Crystal, Space group, System, Method, Theoretical band gap [eV]
Mg2ZnSSe2, P3m1, -, GGA-PBEsol, 1.9
Mg3HgS4, "P-43m, No. 215", under 2 GPa pressure, HSE, 3.1